monoclinic Cs2NbSbW2O12 (C2/m, monoclinic) by PET-MAD-S 1.6+D3(BJ) (machine-learned potential) (remark: doubtful: the cell and its end members may not have kept one structure) => mixing energy relative to CsSbWO6 and CsNbWO6 in the Imma structure -2.637 meV atom⁻¹